First-principles data

HISS predicts that a Si vacancy near the interface of nitrided SiO2 on the polar faces of 4H-SiC (6.4 Å into the 4H-SiC from interface 2, the C face, (000-1), of 4H-SiC against nitrided SiO2, at a site bonded to 4 C) (remark: one site in one model; a metastable level in HSE06; the defect moves or rebonds away from this site; the same calculation in HSE06 missed its lab check) has a defect level (+1/-1) above EV of 4H-SiC of 2.12 eV.